SiH4* -> SiH3* + H* on δ-Ni2Si(100) with Ni termination, in the b < a < c setting | harmonic transition-state theory on RPBE//rev-vdW-DF2 | log10 of the forward rate constant in s⁻¹ (200 °C): 13.0 | log10 of the forward rate constant in s⁻¹ (300 °C): 13.0 | log10 of the forward rate constant in s⁻¹ (400 °C): 13.0 | log10 of the backward rate constant in s⁻¹ (300 °C, per site at unit coverages): 9.9 | log10 of the reaction probability per collision from the gas (300 °C): 0.0
hydroxylated α-Al2O3(0001), with 15.3 bridging OH per nm², band of the O-H stretch of hydrogen-bonded OH bonded to two Al (the higher in wavenumber of 2 such; one mode per cell) at the reacting site after the step O-H* + Hf(OMe)4 → O-Hf(OMe)3* + MeOH, 1.4 nm² cell | rev-vdW-DF2 (remark: the product may have lower forms) | mean length of the stretching bonds: 0.990 Å
H2 adsorption complex on Si0.5Ge0.5(100)-(2x1) at an hydrogen coverage of one atom per dimer atom, coverage 0.82 × 10¹⁴ cm⁻², molecular state | r2SCAN+rVV10 (remark: has an imaginary mode, so may not be a minimum; one random arrangement of the alloy) | deformation energy of the surface: 0.00 eV | deformation energy of the adsorbate: 0.00 eV | interaction energy of the deformed adsorbate and surface: -0.05 eV | nonlocal dispersion term of the adsorption energy: -0.05 eV | zero-point energy change on adsorption: 0.02 eV | highest harmonic wavenumber of the adsorbate: 4388 cm-1
a-In–Ga–Zn–O with cation ratio In:Ga:Zn = 5:1:6, O atom (bonded to 2 In and 2 Zn at 1.93 to 2.24 Å), quenched sample no. 2, free of defects | HSE06 on r2SCAN geometries (remark: such values missed their lab check; a learned potential made the glass; the sign means little, as η is near 1) | quadrupole coupling C_Q of ¹⁷O: 2.26 MHz
a-In–Ga–Zn–O with cation ratio In:Ga:Zn = 2:1:2, Ga atom (bonded to 4 O at 1.81 to 1.86 Å), quenched sample no. 3, free of defects | LAK on r2SCAN geometries (remark: such values missed their lab check; a learned potential made the glass) | quadrupole coupling C_Q of ⁷¹Ga: -12.4 MHz
Cl-terminated (-111) surface of monoclinic HfO2 with 9.2 Cl atoms per nm², reaction Hf* + 4 Cl* + 2 HI(g) → Hf vacancy + HfCl2I2(g) + 2 HCl(g) at a top Hf atom (originally bonded to 4 O and 3 Cl), simulation cell with a 1.31 nm² cross-section parallel to the surface | HSE06-D3(BJ)//r2SCAN+rVV10 (remark: r2SCAN+rVV10 missed its lab check on which materials etch; includes the strain of a crowded layer; may include a rearrangement of the surface) | overall reaction energy per atom removed: 2.05 eV
dissociative attachment process e + C2HF5 → H⁻ + C2F5 in the gas phase, parent molecule: pentafluoroethane | B2GP-PLYP-D3(BJ)//ωB97X-D3(BJ) (remark: not checked against measurements) | thermochemical threshold energy at 0 K: 3.78 eV
beta-Si3N4 (space group P6_3/m, hexagonal), Sb-on-Si substitution, relaxed off-site Sb, interstitial–vacancy-like configuration, defect charge -1 | r2SCAN + T-matrix (remark: not checked against measurements; the defect's scattering is probably a little low; a weak resonance can come from the cell's size; this method makes the pure crystal's conductivity far too high) | resonant phonon-scattering frequency: 3.3 THz
HfZrO4 (space group Pc), N on O's site next to a vacancy of O, polar orthorhombic phase, Hf and Zr in alternate (001) planes, charge 0, spin 1/2, on the O site with 1 Hf and 2 Zr at a mean 2.11 Å and the O site with 2 Hf and 2 Zr at a mean 2.19 Å, about C1 symmetry, nucleus: N with 2 Zr at 2.07 to 2.23 Å and 2 Hf at 2.13 to 2.15 Å, part of the defect, 4.47 Å from the atom with the most spin | hybrid DFT (HSE06) (remark: the sign means little, as η is near 1) | quadrupole coupling eQVzz/h of ¹⁴N: -0.67 MHz | field-gradient asymmetry η: 0.98
gaseous MoCl4(NEt2), name: tetrachloro(diethylamido)molybdenum | ωB97M-V without VV10//ωB97X-D3(BJ) (remark: not checked against measurements) | mean static electronic polarizability: 24.7 Å³
the gas-phase ligand exchange Al(CH3CH(CH3)O)(CH3)2 + SiH2Cl2 → Al(CH3)2Cl + SiH2ClOCH(CH3)2 | ωB97X-D3(BJ) | reaction entropy at 298 K and 1 bar: -3.3 J/(mol K) | zero-point contribution to the reaction enthalpy: 1.6 kJ/mol
initially clean Cu(110) after adsorption of 8.4 Cl atoms per nm², simulation cell with a 0.72 nm² cross-section parallel to the surface | r2SCAN+rVV10 | mean Bader charge before the modification (surface Cu bonded to 1 Cl of the added atoms): -0.01 e | mean Bader charge after the modification (surface Cu bonded to 1 Cl of the added atoms): 0.23 e | mean length of the intact back bonds to Cu before the modification (surface Cu bonded to 1 Cl of the added atoms): 2.490 Å | mean length of the intact back bonds to Cu after the modification (surface Cu bonded to 1 Cl of the added atoms): 2.513 Å
tetragonal P4mm BaTiO3(001) ferroelectric capacitor with Al(001) electrodes under short-circuit boundary conditions, 17 cation planes thick, ending in TiO2, fcc Al strained to fit the film, abrupt single-domain model | spin-polarized r2SCAN+rVV10 on geometries relaxed without spin (remark: the same calculation in HSE06 missed its lab check; carriers spilled into the film in r2SCAN+rVV10, so barriers and fields reflect a pinned band edge, not the interface) | electron barrier (interface that the polarization points away from): -0.22 eV | electron barrier (interface that the polarization points toward): -0.21 eV | hole barrier (interface that the polarization points away from): 2.43 eV | hole barrier (interface that the polarization points toward): 2.42 eV
amorphous TiO2 with 4.1 OH per nm², TiCl4 adsorbed on a full inhibitor layer of butanethiol (bound by BuSH + OH* → C4H9S* + H2O; 2.7 per nm²), 1.46 nm² cell, gas at 10 Pa | transition-state theory on optB88-vdW//r2SCAN+rVV10 (remark: not checked against measurements; one patch of a glass that a learned potential made; with estimated vibrations) | log10 of the equilibrium fractional coverage by the intact molecule, ignoring reactions (250 °C): 0.0
Mo(110) slab with a p(2×1) array of O adatoms in threefold-coordinated hollows (½ monolayer), C atom (in C6H6, which has no bond to the surface; bonded to H and 2 C; one of 6 alike) of reacted (benzene)(1,3-cyclohexadiene)ruthenium (split into C6H8Ru (on Mo and O) and C6H6 (with no bond to the surface)), surface coverage 0.89 nm⁻² | PBEsol ΔSCF on r2SCAN+rVV10 geometries (remark: its lab check passed, but had no case like this; other products may be lower; a charge-transfer final state, so the main line may lie higher) | core-level C 1s binding energy (from the Fermi level, calibrated to one measured line): 284.24 eV
the aqueous oxidation of the Si-H bond of Si(OSiH3)3-H (a cluster model of silicon's native oxide) by H2O2 with H3O⁺, 3 further explicit waters, etchant at 1 mol/L, its parts already together, multistep oxidation | PBE0-D3(BJ)/SMD//B3LYP-D4 (remark: this method missed its lab check) | Gibbs energy barrier at 25 °C (largest rise from the reactants or any minimum reached first): 108.8 kJ/mol | log10 of the Eyring rate per bond in s⁻¹ (25 °C, 1 mol/L of preassociated etchant): -6.3
HfO2/SiO2/(001) Si heterostructure, Si atom (bonded to 1 H at 1.49 Å, 2 O at 1.62 to 1.63 Å and 1 Si at 2.37 Å; bonded to the added H; 0.1 Å into the Si from the Si/SiO2 interface at the channel's upper face) at interstitial H (charge 0; spin moment 1 μB; 0.2 Å into the Si from the Si/SiO2 interface at the channel's upper face) in a stack | r2SCAN ΔSCF on HSE06 geometries (remark: atoms' shifts narrowly missed their lab check; one small model of the interface; the mean of any spin-split line; the frozen core made Si's shifts 12% too large in test molecules) | core-level Si 2p binding-energy shift (relative to the mean line inside the Si without the defect): 2.07 eV
low-cristobalite SiO2(101) (single-silanol coverage: 4.9 nm⁻²), band of the Si-O stretch of OH bonded to Si (mixed with the bend of OH bonded to Si; motion of the slab's own bonds; 4 modes per cell) at the reacting site before the step O-H* + GaMe3 → O-GaMe2* + CH4, cell covering 1.6 square nanometres | DFT (PBEsol) (remark: not checked against measurements; rough, from few k-points) | infrared intensity (per cell, summed over both in-plane directions): 610 km/mol
NiSi (space group Pnma, orthorhombic), B hopping between interstitial positions, parallel to [100], where diffusion is fastest, B2H6 and H2 partial pressures of 1 bar each, dilute-solution approximation, ignoring compound formation | PBEsol + harmonic transition-state theory on rescaled r2SCAN geometries and vibrations (remark: not checked against measurements; a lower path may have been missed) | log10 of the permeability in atoms/(m s) (100 °C): -10.6 | log10 of the permeability in atoms/(m s) (400 °C): 6.6 | log10 of the permeability in atoms/(m s) (800 °C): 14.6
Al-doped rutile TiO2 with 2 Al replacing Ti and 1 O vacancy per 8 formula units, (110) film with in-plane lattice fixed to IrO2, most favorable arrangement found, space group Cm, No. 8, a ≤ b in the ideal rutile frame | r2SCAN+rVV10 (remark: not checked against measurements; undoped rutile TiO2 comes out much too soft; includes local shifts around the defects) | mean polar displacement of Ti along a: 0.030 Å | mean polar displacement of Ti along b: 0.030 Å | mean polar displacement of Ti along c: 0.153 Å
HF* + * → F* + H* on Si/Ti-terminated Ti5Si3(0001), with * a surface site | rev-vdW-DF2 (remark: this method missed its lab check; the program warned about an electronic state) | activation barrier from the adsorbed reactant: 0.02 eV | energy of the transition state relative to the gas-phase reactant: -0.53 eV
gaseous ZnEt2(NMe3)⁺, doublet, cation of: diethyl(trimethylamine)zinc | ωB97X-D3(BJ) | highest Hirshfeld spin population on one ethyl ligand: 0.73 | Hirshfeld spin population on the trimethylamine ligand: 0.02
amorphous Ga-Zn-O with Ga:Zn = 1:2, Ga atom (bonded to 4 O; 3.62 Å from the defect) at an O vacancy holding one H (charge +1; as H on metal; the missing O was bonded to 2 Ga and 2 Zn; nearest metals Ga at 1.7 Å, Zn at 2.5 Å, Zn at 2.7 Å, Zn at 3.4 Å and Ga at 3.6 Å) | HSE06 on r2SCAN geometries (remark: such values missed their lab check; a learned potential made the glass; includes a lasting rearrangement of the glass) | quadrupole coupling C_Q of ⁷¹Ga: -9.2 MHz
gaseous RuCl2(NH2), name: amidodichlororuthenium | binary-encounter-Bethe (BEB) theory on Hartree-Fock orbitals with an ωB97M-V threshold (remark: not checked against measurements; Hartree-Fock's electronic state may differ from DFT's) | peak total electron-impact ionization cross section: 13.2 Å² | electron energy at the peak of the ionization cross section: 76 eV
nitrogen substituting for oxygen in amorphous indium gallium zinc oxide (In:Ga:Zn = 5:1:3), where the host O had one 1.99 Å bond to Zn and two bonds to In of 2.05 and 2.09 Å | HSE06 (relaxed in HSE06) (remark: a learned potential made the glass; not checked against measurements, and a related check on crystals missed; one site in one model) | effective correlation energy U: 1.23 eV
TiN(111), with a full layer of O in the places of the next N, after adsorbing 12.9 Cl per nm², reaction HCl(g) → Cl(surface) + 1/2 H2(g), 0.93 nm² cell | r2SCAN+rVV10 (remark: not checked against measurements; a rebuilt layer, which a real surface needn't reach) | mean reaction energy (from zero up to this coverage): -0.43 eV
reaction GaCl3(C2H4)(g) + e⁻ → GaCl2(C2H4)⁺(g) + Cl(g) + 2e⁻ | B2GP-PLYP-D3(BJ)//ωB97X-D3(BJ) (remark: not checked against measurements) | thermochemical threshold energy at 0 K: 11.20 eV
gaseous SnFBr2, name: dibromofluorotin | ωB97M-V without VV10//ωB97X-D3(BJ) (remark: not checked against measurements) | mean static electronic polarizability: 12.9 Å³
F in place of one Co atom 4.3 Å below the Co/Si-terminated CoSi(100) surface | r2SCAN+rVV10 on rescaled rev-vdW-DF2 geometries (remark: the same calculation in rev-vdW-DF2 missed its lab check on pure metals; the slab may have a lower magnetic state; the clean slab may be magnetic) | substitution energy (F taken from gaseous HF minus ½ H2, Co returned to ferromagnetic solid Co): 3.86 eV
layered hexagonal Al0.75Sc0.25N alloyed with Y (8.33% of the cation sublattice), flat layers imposed, on a wurtzite-phase (0001) template at -2% epitaxial strain, single quasirandom Al32Sc12Y4N48 supercell | r2SCAN+rVV10 (remark: not checked against measurements) | energy relative to the wurtzite film: 419.4 meV per formula unit
reaction SiO(OH)2(g) + e⁻ → Si(OH)2⁺(g) + O(g) + 2e⁻ | ωB97M-V//ωB97X-D3(BJ) (remark: not checked against measurements) | thermochemical threshold energy at 0 K: 14.74 eV
e + GeH3(NCO) → NCO + GeH3+ + 2e (dissociative ionization, gas phase) | B2GP-PLYP-D3(BJ)//ωB97X-D3(BJ) (remark: not checked against measurements) | thermochemical threshold energy at 0 K: 12.21 eV